crystal; system; method; remark; ¹⁷O quadrupole coupling C_Q (eQV_zz/h) [MHz]; electric-field-gradient (EFG) asymmetry η
reduced-density amorphous InGaZnO₄ (ρ = 5.53 g cm⁻³); "O atom (bonded to 2 In and 1 Ga; 1.94 Å from the defect) at interstitial H (charge -1; as a hydroxyl; nearest metals In at 2.6 Å, In at 2.7 Å, In at 2.9 Å, Ga at 3.1 Å and In at 3.3 Å)"; r²SCAN; "such values missed their lab check; a learned potential made the glass; metals trap two of the electrons, and in HSE06 such forms are almost never as stable as charge +1"; 4.14; 0.66